* vanadium tin sulfide VSnS$_4$ (C2/m, no. 12), +0.8% [001] uniaxial strain: LDA net moment 0.0 μB per atom
* Sr₂HfRuO₆ (I4/m): HSEsol net moment 0.2 μB per atom
* ZrVF6 (Fm-3m): PBE+U net moment 0.4 μB per atom
* scandium bismuth iron oxide ScBi$_2$FeO$_6$ (C2/m, no. 12): GGA-PBEsol net moment 0.3 μB per atom
* Eu3Pd4Ge2Si2 (Immm): PBE+U net moment 1.9 μB per atom
* yttrium chromium iron carbide YCr$_3$FeC (P6/mmm, no. 191): GGA-PBE net moment 0.4 μB per atom
* Mn2AsPS6, sheet: r²SCAN net moment 0.8 μB per atom
* La$_2$MoN$_2$O$_2$ (P$\bar{6}$m2, no. 187), pressurized to 3 GPa: GGA-PBEsol net moment 0.1 μB per atom
* manganese sulfide MnS (P6$_3$/mmc, no. 194), pressurized to 2 GPa: r²SCAN net moment 1.4 μB per atom
* CoZn3V8O16 (P1): r²SCAN net moment 0.5 μB per atom
* ZrVN2 (P4/mmm): LDA net moment 0.0 μB per atom
* ordered Fe$_3$Ge$_{0.5}$Si$_{0.5}$ (P4/mmm, no. 123), under biaxial strain of +2% in the (001) plane, other dimensions fixed: PW91 net moment 1.6 μB per atom
* Co-Ni-Cu compound CoNi$_2$Cu (P$\bar{6}$m2, no. 187), at the lattice parameters of CoAg$_2$Cu: r²SCAN net moment 0.9 μB per atom
* Ru-Co-Ni compound RuCo$_3$Ni$_2$ (Pmmm, no. 47): GGA-PBEsol net moment 1.0 μB per atom
* Mg2EuYNi8 (R3m): PBE+U net moment 0.4 μB per atom
* Ti-Ni-Al compound TiNiAl$_2$ (I4/mmm, no. 139): WC net moment 0.2 μB per atom
* gadolinium gallium oxide Gd$_3$GaO$_6$ (Cmc2$_1$, no. 36): PBE+U net moment 2.1 μB per atom
* VMo$_2$S$_3$Se$_3$ (P3m1, no. 156), at the lattice parameters of NbMo$_2$S$_3$Se$_3$: PBE+D3(BJ) net moment 0.1 μB per atom
* lanthanum titanium oxide LaTiO$_3$ (P3m1, no. 156): WC net moment 0.2 μB per atom [lab value: LaTiO3 (phase not stated): saturation moment per atom = 0.0014 μB (polycrystal, 4.2 K, weak ferromagnet, approximate value)]
* Nb2ZrMoO8 (Pmm2), +3% uniaxial strain along [010]: revPBE (remark: doubtful: the cells may be in different spin or electronic states, so their differences needn't come from the stated change) net moment 0.2 μB per atom
* ordered CoGe$_{0.5}$Si$_{0.5}$ (P4/mmm, no. 123), at the lattice parameters of Ru$_2$GeSi: SCAN net moment 0.5 μB per atom
* ordered Sr$_{0.5}$Ca$_{0.5}$RuO$_3$ (I$\bar{4}$2m, no. 121), pressurized to 4 GPa: LDA net moment 0.2 μB per atom
* NiY2O4 (I4/mmm): WC net moment 0.1 μB per atom
* AlBiFe₂O₆ (R3), -3% strain applied along the [0001] axis: GGA-PBEsol net moment 0.0 μB per atom
* zirconium vanadium selenide ZrVSe$_4$ (P4/mmm, no. 123): GGA-PBEsol net moment 0.3 μB per atom
* La3Ni2O7 (Cmcm): r²SCAN net moment 0.2 μB per atom
* europium iron nickel phosphide EuFe$_2$Ni$_3$P$_3$ (Cmcm, no. 63): PBE+U net moment 0.8 μB per atom
* BaCaMn2O6 (P-6m2): r²SCAN net moment 0.6 μB per atom
* MnNiAsBr (P3m1, no. 156), pressurized to 4 GPa: GGA-PBEsol net moment 0.7 μB per atom
* cesium nickel chloride CsNiCl$_3$ (P6$_3$/mmc, no. 194), +2.4% axial strain along [0001] at fixed cross-section: r2SCANh net moment 0.4 μB per atom
* Co-Cu compound Co$_5$Cu (P$\bar{6}$m2, no. 187), (0001)-plane biaxial strain: -1.5%: LDA net moment 1.3 μB per atom
* lithium cobalt selenide Li$_2$CoSe$_2$ (P$\bar{4}$m2, no. 115): LDA (remark: not the ground state) net moment 0.5 μB per atom